Computed values

| Formula | Case | Functional | Remark | Vertical level above valence band of amorphous In2O3 (charge +1 to 0) [eV] | Relaxation energy after the vertical transition (charge +1 to 0) [eV] | Mass-weighted displacement ΔQ between the charge states (+1/0) [amu^½ Å] |
|---|---|---|---|---|---|---|
| interstitial O near the interface of amorphous HfO2 on amorphous In2O3 | 5.0 Å into the amorphous In2O3 from interface 2, bonded to 2 In + 1 O at charge +2, bonded to 3 In at charge -2 | HSE06 | one site in one model; a metastable level; the glass itself may hold the carrier; includes a wider rearrangement of the stack; the defect moves or rebonds away from this site; not converged with the cell's size; its depth differs with its charge; this method missed its lab check; includes rebonding | 3.17 | 2.33 | 42.2 |